DFT results

r²SCAN+rVV10 predicts that 1H-MoSe2 monolayer, free-standing, with one top-side Se point vacancy and one Bi atom (remark: this method missed its lab check; the saddle is unconfirmed) has a ΔE_TS for atom permeation, referenced to the gas-phase atom of 3.84 eV, an E_TS for penetration vs. bulk Bi of 6.39 eV and an energy of the penetration transition state referenced to the adatom on the pristine sheet of 4.17 eV.
r²SCAN+rVV10 gives one Rh atom on defect-free freestanding single-layer GaS (remark: this method missed its lab check; may not be converged) a ΔE_TS for atom permeation, referenced to the gas-phase atom of -2.17 eV and an E_TS for penetration vs. bulk Rh of 3.61 eV.
rev-vdW-DF2 on r²SCAN+rVV10 geometries gives Cd (single atom) / free-standing pristine 1L 1T-HfSe2 (remark: the same calculation in r2SCAN+rVV10 missed its lab check; may not be converged) a ΔE_TS for atom permeation, referenced to the gas-phase atom of 3.40 eV.
r²SCAN+rVV10 predicts that one Ir atom on suspended single-layer 1H-WSe2 with two adjacent Se2 double vacancies, each an empty column (remark: this method missed its lab check; the top is a crossing of two electronic states) has a ΔE_TS for atom permeation, referenced to the gas-phase atom of -6.19 eV, an E_TS for penetration vs. bulk Ir of 1.40 eV and an energy of the penetration transition state referenced to the adatom on the pristine sheet of -3.63 eV.
r²SCAN+rVV10 predicts that Ni adatom on freestanding h-BN (monolayer) with a Stone-Wales bond-rotation defect (remark: this method missed its lab check; the atom heals the defect) has a ΔE_TS for atom permeation, referenced to the gas-phase atom of -0.48 eV, an E_TS for penetration vs. bulk Ni of 4.37 eV and an energy of the penetration transition state referenced to the adatom on the pristine sheet of 0.18 eV.
RPBE on r²SCAN+rVV10 geometries gives one Cu atom on free-standing monolayer 1H-MoTe2 with one Te vacancy in the upper face (remark: the same calculation in r2SCAN+rVV10 missed its lab check; the highest hop lies on one face, not in the crossing) a ΔE_TS for atom permeation, referenced to the gas-phase atom of -0.70 eV and an energy of the penetration transition state referenced to the adatom on the pristine sheet of 0.06 eV.
r²SCAN+rVV10 gives one Au atom on free-standing pristine monolayer InSe (remark: this method missed its lab check; may not be converged) a ΔE_TS for atom permeation, referenced to the gas-phase atom of -0.68 eV and an E_TS for penetration vs. bulk Au of 3.14 eV.
HSE06+rVV10 on r²SCAN+rVV10 geometries gives Li single atom + V_Se(top) in free-standing GaSe monolayer (remark: the same calculation in r2SCAN+rVV10 missed its lab check) a ΔE_TS for atom permeation, referenced to the gas-phase atom of -0.99 eV and an energy of the penetration transition state referenced to the adatom on the pristine sheet of -0.07 eV.
HSE06+rVV10 on r²SCAN+rVV10 geometries gives Cr single atom + V_S(top) + V_S(bottom), same column, in free-standing 1H-MoS2 monolayer (remark: the same calculation in r2SCAN+rVV10 missed its lab check; the top is a crossing of two electronic states) a ΔE_TS for atom permeation, referenced to the gas-phase atom of 0.94 eV and an energy of the penetration transition state referenced to the adatom on the pristine sheet of 2.16 eV.
rev-vdW-DF2 on r²SCAN+rVV10 geometries predicts that lone iron atom on a free-standing one-layer 1T-PtS2 membrane with one missing S atom in the top face (remark: the same calculation in r2SCAN+rVV10 missed its lab check) has a ΔE_TS for atom permeation, referenced to the gas-phase atom of -2.26 eV and an energy of the penetration transition state referenced to the adatom on the pristine sheet of 0.04 eV.
HSE06+rVV10 on r²SCAN+rVV10 geometries gives one Mo atom on free-standing pristine monolayer 1H-WSe2, at 4% biaxial tension (remark: the same calculation in r2SCAN+rVV10 missed its lab check; may not be converged) a ΔE_TS for atom permeation, referenced to the gas-phase atom of -0.55 eV.
HSE06+rVV10 on r²SCAN+rVV10 geometries predicts that one Mn atom on suspended single-layer 1H-MoSe2 with a vacancy cluster of one Mo plus its six nearest-neighbour Se atoms (remark: the same calculation in r2SCAN+rVV10 missed its lab check; the empty opening is metastable) has a ΔE_TS for atom permeation, referenced to the gas-phase atom of -3.97 eV and an energy of the penetration transition state referenced to the adatom on the pristine sheet of -3.30 eV.
HSE06+rVV10 on r²SCAN+rVV10 geometries gives Sr adatom on a free-standing 1T-SnS2 monolayer with a nearest-neighbour S divacancy across the layer, one vacancy in the top and one in the bottom face (remark: the same calculation in r2SCAN+rVV10 missed its lab check; may not be converged) a ΔE_TS for atom permeation, referenced to the gas-phase atom of -2.31 eV and an energy of the penetration transition state referenced to the adatom on the pristine sheet of 1.45 eV.
HSE06+rVV10 on r²SCAN+rVV10 geometries predicts that one Sb atom on suspended single-layer 1H-MoSe2 containing one Mo vacancy (remark: the same calculation in r2SCAN+rVV10 missed its lab check; the top is a crossing of two electronic states) has a ΔE_TS for atom permeation, referenced to the gas-phase atom of -2.14 eV and an energy of the penetration transition state referenced to the adatom on the pristine sheet of -1.80 eV.
rev-vdW-DF2 on r²SCAN+rVV10 geometries predicts that Li adatom on a free-standing 1T-HfS2 monolayer with a nearest-neighbour S divacancy across the layer, one vacancy in the top and one in the bottom face (remark: the same calculation in r2SCAN+rVV10 missed its lab check) has a ΔE_TS for atom permeation, referenced to the gas-phase atom of -0.81 eV and an energy of the penetration transition state referenced to the adatom on the pristine sheet of 2.02 eV.
r²SCAN+rVV10 predicts that one F atom on free-standing monolayer h-BN with a divacancy (remark: not checked against measurements; roughly relaxed, and needn't be a minimum or a saddle) has an energy relative to the free atom (held at the neck of the widest channel) of -5.03 eV.